formula  case  method  remark  result
baddeleyite (zirconia)  O vacancy paired with a Ti dopant on a Zr site, charge +1, spin 1/2, on the O site with 3 Zr at a mean 2.09 Å, about C1 symmetry, nucleus: Zr with 7 O at 2.07 to 2.31 Å, 3.34 Å from the atom with the most spin  r2SCAN on HSE06 geometries  hardly checked against measurements for such a metal; the isotropic part is numerically unsure by about 3 MHz; the isotropic part lacks core polarization; in a test radical the isotropic part was over 25% off the all-electron value  isotropic component of the ⁹¹Zr hyperfine tensor -6.43 MHz
clean Mo(110) surface  surface Mo atom (bonded to 10 Mo, and to Br and Ti of the adsorbate; 0.1 Å above the adsorbate-free surface's top heavy atom; one of 2 alike) beside intact adsorbed TiBr4, areal coverage of 0.89 per square nanometer  PBEsol ΔSCF on r2SCAN+rVV10 geometries  its lab check passed, but had no case like this; partly dissociated, with a bond stretched by over 18%; at best metastable, as a reacted form is lower  Mo 3d5/2 binding energy (referenced to the Fermi level, calibrated to one measured line) 227.80 eV; Mo 3d5/2 CLS relative to the substrate component -0.10 eV